Simulation summary

Crystal	Symmetry	Case	Functional	Remark	Result
ordered W0.5Mo0.5Te2	-	2D form	HSE06	-	theoretical energy gap 1.6 eV
BiTeCl	P6_3mc, no. 186	(0001) in-plane biaxial strain of +1%	LDA	-	volume per atom 31 Å³/atom
Zn2Co4Sr	I4/mcm, no. 140	-	PBE	-	volume per atom 16 Å³/atom
ZnBa	Pm-3m, no. 221	-	PBE	-	volume per atom 35 Å³/atom
ordered CdSe0.5Te0.5	R3m, no. 160	-	mBJ	-	theoretical energy gap 1.4 eV
Cd3SeTe2	Imm2, no. 44	-	LDA	without LO-TO splitting	ω_max(Γ) 196 cm-1
quartz (SiO2)	P3_221, no. 154	+1.5% [1-100] uniaxial strain	non-SCC DFTB (tight binding)	-	strain energy 0.537 meV per atom; applied uniaxial stress (σ > 0 for tension) 0.947 GPa
Co2OTe	P2_1/m, no. 11	-	PBE	-	volume per atom 14 Å³/atom
Co3BAsO7	Cm, no. 8	-	PBE+U	-	magnetic moment 0.0 Bohr magnetons per atom
Ge2CO6	C222, no. 21	-	HSE06@PBE	-	theoretical energy gap 5.3 eV
SnGe3S2Se2	Imm2	at 0.5 GPa	PBE	-	longest center-to-vertex distance in the S coordination polyhedron 2.468 angstrom; volume change -2.780 %
ordered ZnSe0.25S0.75	P-43m, no. 215	under 15 GPa pressure	PBE+U	-	volume per atom 18 Å³/atom
La2CaSe4	I-42d, no. 122	-	r²SCAN	-	volume per atom 27 Å³/atom
Ge3Si3N8	C2	-1% biaxial strain in the (010) plane	PBEsol	-	theoretical min. direct gap 3.111 eV
NiPt3Si4	Pmc2_1, no. 26	(001) in-plane biaxial strain of +0.75%	r²SCAN+rVV10	-	average DOS within approximately ±0.4 eV of the Fermi level 0.267 states/eV per atom
ordered Hg0.5Mg0.5Se0.5Te0.5	R3m, no. 160	-	LAK	-	directionally averaged hole effective mass (harmonic mean) 0.168 m_e
HfSe2	P63/mmc	-	PBE+D3(BJ)	-	compression modulus 40 GPa
Co3Ru3Ta2	Pmmm, no. 47	+6.75% [010]/[100] shear strain	PBE	-	average DOS within approximately ±0.2 eV of the Fermi level 1.108 states/eV per atom; strain energy 33.12 meV per atom; shearing stress 11.67 GPa
GeSi5	Pmma, no. 51	under 1.5 GPa pressure	r²SCAN	-	lowest ω_opt(Γ) (< 0 if imaginary) 87.28 cm-1
HgCd5S6	Cm, no. 8	-	PET-OMat-S+D3(BJ) (machine-learned potential)	-	volume per atom 25 Å³/atom
Fe2AsCl	-	2D form	vdW-DF-cx	doubtful	workfunction 5.3 eV
WSeTe	-	2D form, biaxially strained in plane by +2%	rev-vdW-DF2	-	strain energy 10.40 meV per atom; average in-plane stress (tensile positive) 2.344 N/m
ordered Ba0.75Ca0.25	P6_3/mmc, no. 194	-	r²SCAN	-	ΔEf 0.0 eV per atom
AlFeBi2O6	Pmm2, no. 25	(001) in-plane biaxial strain of +1%	rev-vdW-DF2	not the ground state	longest center-to-vertex distance in the Bi coordination polyhedron 2.335 angstrom; out-of-plane strain ε⊥ for the (001) orientation -1.204 %
PtCu2Al	R-3m	-	EAM (force field)	-	lowest ω_opt(Γ) (< 0 if imaginary) 67.00 cm-1
ScTi6Sn6	P6/mmm	-	SevenNet-0 (machine-learned potential)	without LO-TO splitting	ω_max(Γ) 217 cm-1
ordered Cd0.5Hg0.5S0.5Se0.5	R3m, no. 160	(0001) in-plane biaxial strain of -3%	PET-OMAD-S (machine-learned potential)	-	strain energy 13.45 meV per atom; average in-plane stress (σxx + σyy)/2 (tensile > 0) -2.723 GPa
argutite (GeO2)	-	ε_biax = +2% in the (100) plane, all other strains zero	PBE	-	lowest ω_opt(Γ) (< 0 if imaginary) 166.5 cm-1
PtZr3S8	R-3m, no. 166	(11-20) in-plane biaxial strain of -3%	PBE	-	out-of-plane strain ε⊥ for the (11-20) orientation 1.790 %
PtNiGeSi	Pm	-	PET-OMat-S (machine-learned potential)	-	ΔEf -0.5 eV per atom
Li2TaNbO6	R-3	+2.4% biaxial strain in the (0001) plane	PBEsol	-	directionally averaged hole effective mass (harmonic mean) 1.855 m_e; strain energy 8.419 meV per atom; average in-plane stress (σxx + σyy)/2 (tensile > 0) 5.503 GPa
ordered W0.5Mo0.5O3	Fm-3m, no. 225	(001) in-plane biaxial strain of -2.4%	r²SCAN	-	volume per atom 13 Å³/atom